DFT results

N(CH$_{3}$)$_{2}$ transfer from adsorbed Al(N(CH$_{3}$)$_{2}$)2Br to the Al-terminated Al$_{3}$Ta(110) surface to leave adsorbed Al(N(CH$_{3}$)$_{2}$)Br by harmonic transition-state theory on optB88-vdW//rev-vdW-DF2 (remark: the same calculation in rev-vdW-DF2 missed its lab check on barriers) -> base-10 logarithm of the forward reaction rate constant in s⁻¹ at 200 °C 2.9, base-10 logarithm of the forward reaction rate constant in s⁻¹ at 300 °C 4.7, base-10 logarithm of the forward reaction rate constant in s⁻¹ at 400 °C 6.0, log10 of the site-normalized backward rate constant in s⁻¹ at unit coverages, 300 °C 7.2, log10 of the fraction of gas-phase collisions with the surface that lead to reaction at 300 °C 0.0
[NiCl(H$_{2}$O)$_{5}$]⁺(aq), geometry: octahedral, multiplicity: 3 by B3LYP-D4/C-PCM with 12 explicit outer waters -> d$_{avg}$(Ni–Cl) 2.471 Å, average Ni–O distance to the coordinated water molecules 2.107 Å, number of H-bonds donated to outer-shell waters 9, number of HOH···solute hydrogen bonds from the outer waters 8
the aqueous cleavage of the In-N bond of In(OH)F(H2O)-NHIn(OH)2(H2O) (a cluster model of InN) by OH⁻, 3 further explicit waters, etchant at 1 mol/L, hydrolysis by r²SCAN-D4/SMD//B3LYP-D4 (remark: this method missed its lab check; includes the metal's uptake of water; the metal may hold too few waters; forms with a further bridge, which can be much lower, were left out) -> Gibbs free energy of the reactant complex relative to the separated reactants at 25 °C -57.8 kJ mol⁻¹, free energy change from the separate reactants to the In-N bond-breaking transition state at 25 °C -3.7 kJ mol⁻¹, product-complex free energy at 25 °C, referenced to the free reactants -41.3 kJ mol⁻¹
GaP (#216), intrinsic SF on (111), ε$_{∥}$ = −2% (biaxial, in-plane, tension positive) by LDA on r²SCAN geometries -> fault-induced potential step ΔV (electron potential energy), crossing towards the cation face -0.027 eV
bare W(110) slab, reaction AlMe2(OiPr) → AlC4H10O* + CH3* (AlMe2(OiPr) = isopropoxodimethylaluminium) at a full inhibitor layer of bis(dimethylamino)dimethylsilane (bound by SiMe2(NMe2)2 → SiC4H12N* + C2H6N*; 1.3 per nm²), 1.48 nm² supercell, gas pressure 10 Pa by transition-state theory on optB88-vdW//r²SCAN+rVV10 (remark: not checked against measurements; from a constrained structure, not a true saddle; the top may be a constrained point on the way into the layer; with estimated vibrations) -> activation energy for reaction out of the adsorbed state from the Arrhenius equation at 250 °C 0.74 eV, log10 of the rate constant from the adsorbed state in s⁻¹ at 250 °C 3.6, log10(k$_{rev}$/s⁻¹) at 250 °C 3.9, base-10 logarithm of the per-site forward rate in s⁻¹ at 250 °C, assuming no reverse reaction -4.1
Si dangling bond with two Si and one O back bonds near the interface of Si(001) with a ZrO$_{2}$/SiO$_{2}$ stack, interface 1 (SiO$_{2}$ on the upper Si(001) face), 0.6 Å into the Si by HISS (remark: one site in one model; shallow levels aren't counted) -> preferred charge state for a Fermi level at the Si valence-band edge 1 e, equilibrium defect charge for the Fermi level at E$_{C}$ of Si 0.00 e
Cl-for-O substitution in amorphous In-Zn oxide with 1 In to every 3 Zn, site-averaged by DD-PBE0 (remark: a learned potential made the glass; not checked against measurements; some sites trap no further electrons; some of its traps are shallow in r2SCAN, and may ionise in a larger cell) -> transition level ε(+/-) measured down from the CBM -1.01 eV
diffusive transport of carbon along the Σ3[1$\bar{1}$0](111) symmetric tilt GB in niobium (bcc) by DFT (PBEsol) (remark: the same calculation in r2SCAN missed its lab check; a lower structure of the clean boundary exists) -> energy of substitutional C above the most favourable C configuration there 0.21 eV, energy difference between interstitial C and the most stable state of C there 0.00 eV
Si$_{0.5}$Ge$_{0.5}$(100)-(2×1) with the dangling bond of each dimer atom saturated by one H, reaction Ge-H* + Si2H6 → Ge-SiH2(SiH3)* + H2, 1.22 nm² supercell, gas pressure 10 Pa by transition-state theory on rev-vdW-DF2//r²SCAN+rVV10 (remark: this method missed its lab check on sticking probabilities; one random arrangement of the alloy) -> log10 of the site-normalised net rate (s⁻¹) at 150 °C, parallel reactions not considered -16.7, log10 of the site-normalised net rate (s⁻¹) at 250 °C, parallel reactions not considered -13.4, log10 of the site-normalised net rate (s⁻¹) at 350 °C, parallel reactions not considered -11.1, log10 of the site-normalised net rate (s⁻¹) at 450 °C, parallel reactions not considered -9.4
4-layer stack of BN in Ab Ca Ab Bc stacking, atomic planes listed from the bottom, A/B/C for anions and a/b/c for cations by HSE06-D3(BJ) on r²SCAN+rVV10 geometries (remark: not checked against measurements) -> change in electrostatic potential from the bottom vacuum to the top vacuum 116.9 mV, out-of-plane 2D polarization (positive upward) 1.035 pC/m
MoCl$_{5}$ + Si$_{2}$H$_{6}$ → MoHCl$_{4}$ + SiH$_{3}$SiH$_{2}$Cl ligand-exchange transition state in the gas phase, doublet pathway by ωB97X-D3(BJ) -> Mo-Cl distance (breaking bond) 2.49 Å, bond order (Mayer) of the Mo–Cl bond undergoing cleavage 0.66, Si-H distance (breaking bond) 1.66 Å, bond order (Mayer) of the Si–H bond undergoing cleavage 0.36, d(Mo–H) of the forming bond 1.75 Å, Mayer bond order between the bond-forming Mo and H atoms 0.52
2-atom Ti cluster on the hydroxylated α-Al$_{2}$O$_{3}$(0001) surface (bridging OH density 15.3 nm⁻²), lowest-energy isomer located, incl. any surface reaction by DFT (PBEsol) (remark: the same calculation in r2SCAN+rVV10 missed its lab check; it reacts with the surface, and a lower structure may well be missing) -> energy gain per atom on clustering of isolated adatoms (positive if clustering is favorable) 2.19 eV, formation energy per metal atom (reference: bulk metal) 2.12 eV, cluster binding energy per atom with respect to atoms in vacuum (> 0 if bound) 3.70 eV
the gas-phase dissociative ionization e⁻ + Si(OH)2(OEt) → Si(OH)2⁺ + OEt + 2 e⁻ by ωB97M-V//ωB97X-D3(BJ) (remark: not checked against measurements; a structure keeps a stray imaginary mode) -> thermodynamic threshold energy at 0 K 11.72 eV
amorphous InGaZnO4, Ga atom (bonded to 4 O; 3.73 Å from the defect) at an O vacancy (charge 0; the missing O was bonded to 3 In and 1 Zn; nearest metals In at 1.7 Å, Zn at 1.7 Å, In at 2.3 Å, In at 2.6 Å and Ga at 3.6 Å) by r2SCAN meta-GGA (remark: such values missed their lab check; a learned potential made the glass) -> ⁷¹Ga QCC (C_Q) 11.1 MHz, electric field gradient asymmetry parameter 0.10
the gas-phase dissociative electron attachment e⁻ + CoF(CO) → Co(CO) + F⁻ by PBE0-D3(BJ)//ωB97X-D3(BJ) (remark: not checked against measurements) -> thermodynamic threshold energy at 0 K 2.27 eV
a-In–Ga–Zn–O with cation ratio In:Ga:Zn = 5:1:6, 11 O atoms (those within 4 Å of the defect) at an O vacancy (charge 0; the missing O was bonded to 4 In; nearest metals In at 1.5 Å, In at 2.1 Å, In at 2.2 Å, In at 2.6 Å and Zn at 3.7 Å) by r2SCAN meta-GGA (remark: not checked against measurements; a learned potential made the glass) -> average initial-state O 1s core-level binding energy shift relative to the same atoms in the defect-free structure 0.13 eV